Calculated properties

1. bare W(110) substrate, ordered monolayer of the phosphonic acid C12H27O3P (R-PO(OH)2 → RPO3H* + ½ H2, R = dodecyl): BEEF-vdW on rev-vdW-DF2 geometries (remark: this kind of calculation missed its lab check) coverage Γ of lowest E per molecule (tested at 3.54, 4.04 and 4.72) 4.72 molecules/nm²
2. gas-phase ion-pair formation e⁻ + InH(OEt) → InH⁻ + OEt⁺ (rearranged) + e⁻: PBE0-D3(BJ)//ωB97X-D3(BJ) (remark: not checked against measurements) minimum energy thermochemically required for the reaction at 0 K 7.76 eV
3. β-Ga2O3 (C2/m), N on O's site next to a vacancy of Ga, charge -1, spin 1/2, on the Ga site with 4 O at a mean 1.84 Å and the O site with 3 Ga at a mean 1.87 Å, about C1 symmetry, nucleus: Ga with 3 O at 1.83 to 1.88 Å and 1 N at 1.93 Å, 1.93 Å from the atom with the most spin: r2SCAN on HSE06 geometries (remark: this charge is never the stable one) ⁶⁹Ga quadrupole coupling constant 35.8 MHz, N↑ − N↓ in the atom's Voronoi cell 0.003 electrons
4. amorphous InGaZnO4, O atom (bonded to 2 In and 1 Zn; 2.48 Å from the defect) at an O vacancy holding two H (charge +2; as one H on metal and a hydroxyl; the missing O was bonded to 2 In and 1 Ga; nearest metals Ga at 1.8 Å, In at 2.1 Å, In at 3.0 Å, Ga at 3.7 Å and Ga at 3.7 Å): r2SCAN meta-GGA (remark: not checked against measurements; a learned potential made the glass; without the cell's charged background, about 0.2 eV higher per unit of positive charge; with the core hole its sign may differ) O 1s binding energy shift in the initial-state approximation, relative to the O mean in the pristine film -0.12 eV, O 1s BE shift (initial state only, same atom, defective minus pristine) 0.50 eV
5. a-InGaZnO (In:Ga:Zn = 1:3:6), In atom (neighbours O at 2.07, 2.12, 2.15, 2.30 and 2.34 Å; H at 2.05 Å; nearest metal Zn at 3.04 Å; 2.05 Å from the defect) at an O vacancy holding one H (charge 0; as H on metal; the missing O was bonded to 1 In, 1 Ga and 2 Zn; nearest metals Zn at 1.7 Å, Zn at 1.9 Å, Ga at 2.2 Å, In at 2.3 Å and Zn at 2.8 Å): LAK on r2SCAN geometries (remark: a learned potential made the glass; it may ionize in a larger cell; this form is never the stable one in HSE06) local s spin magnetization inside the PAW sphere 0.005 electrons, np↑ − np↓ within the atomic PAW sphere 0.006 electrons, d-orbital spin population in the atom's PAW sphere 0.003 electrons
6. Si0.5Ge0.5(100)(2×1) with one H on each dimer atom and 2.4 HCl per nm² adsorbed onto it, 1.23 nm² surface cell: r2SCAN+rVV10 (remark: a rebuilt layer, which a real surface needn't reach; one random arrangement of the alloy) back-bond scission count per cell 4
7. HCO adsorbed on the Mo(110) surface precovered with 1.7 × 10^14 (CH3)3CN/cm², surface cell area 1.75 nm²: optB88-vdW//rev-vdW-DF2 (remark: the same calculation in rev-vdW-DF2 missed its lab check on clean surfaces; the clean surface's cell may differ in width) ΔE_ads relative to the clean surface (positive = weaker adsorption) -0.08 eV
8. dissociative (e,2e) reaction of gas-phase TiBr leading to Br⁺ and atomic Ti: ωB97M-V//ωB97X-D3(BJ) (remark: not checked against measurements; includes a large, rough spin-orbit shift; a ground state's spin is unsure) minimum energy thermochemically required for the reaction at 0 K 15.32 eV
9. a free-standing (0001) film of 6 cation layers cut from α (corundum, R-3c) Al2O3, indexed on a 4.8 × 4.8 × 13.0 Å cell, bare: r2SCAN+rVV10 (remark: not checked against measurements; the k-mesh can miss a band edge) electron affinity E_vac − EC (bulk EC, avg. of both faces) -0.40 eV
10. gas-phase reaction [TiH4]2 → 2 TiH4: ωB97M-V//PBE0-D3(BJ) (remark: not checked against measurements; unsure, as CCSD(T) disagrees) enthalpy of dissociation at 298 K 159.1 kJ mol⁻¹, reaction Gibbs free energy at 298 K and 1 bar 120 kJ mol⁻¹, reaction Gibbs free energy at 500 K and 1 bar 94 kJ mol⁻¹, reaction Gibbs free energy at 700 K and 1 bar 67 kJ mol⁻¹
11. a-SiO2 (4.1 OH/nm²), MoCl5 adsorbed on a full inhibitor layer of tris(dimethylamino)(methyl)silane (bound by SiMe(NMe2)3 + H* → SiC5H15N2* + C2H7N; 1.4 per nm²), 1.45 nm² supercell: r2SCAN+rVV10 (remark: not checked against measurements; one patch of a glass that a learned potential made; the adsorbed precursor is ionized, so this holds only at about one per cell; the slab has a lower form) molecular E_ads, negative for exothermic adsorption -0.86 eV
12. free-standing (010) slab of polar orthorhombic (Pca21) ZrO2 with 4 cation layers, polar axis [001], H2O-covered surfaces (2 H2O/27 Å² each): r2SCAN on r2SCAN+rVV10 geometries (remark: the same calculation in r2SCAN+rVV10 missed its lab check; it may have no barrier to the lower form; only metastable) γ_surf (mean of both faces, relative to the crystal and free H2O at 0 K) -0.2 J m-2, E_ads per H2O on the clean slab (negative if exothermic) -1.681 eV